Task: estimate the M06-2X result for RbIF (#139).
Answer: calculated energy gap 5.1 eV

Task: estimate the HSE06 result for ordered Cd₀.₆Hg₀.₄S₀.₆Te₀.₄ (#119) (+1.2% axial strain in the [001] direction).
Answer: calculated energy gap 0.7 eV